DFT results

monoclinic LiH3O2 (space group C2/m, no. 12), (001)-plane biaxial strain: -0.75%
functional: rev-vdW-DF2
strain energy per atom: 0.282 meV atom⁻¹
mean in-plane stress (negative in compression): -0.425 GPa

monoclinic Ru3Ni3Ge2Si2 (space group Cm, no. 8), ε_biax = +1% in the (010) plane, all other strains zero
functional: SevenNet-l3i5 (machine-learned potential)
strain energy per atom: 2.601 meV atom⁻¹
mean in-plane stress (negative in compression): 2.875 GPa

orthorhombic Sr2TaNO3 (space group Immm, no. 71), (001)-plane biaxial strain: +3%
functional: N12
strain energy per atom: 22.65 meV atom⁻¹
mean in-plane stress (negative in compression): 8.145 GPa

tetragonal K4Cd4As2BiSb (space group I4mm, no. 107), (110)-plane biaxial strain: -3.6%
functional: r2SCAN
strain energy per atom: 16.25 meV atom⁻¹
mean in-plane stress (negative in compression): -2.581 GPa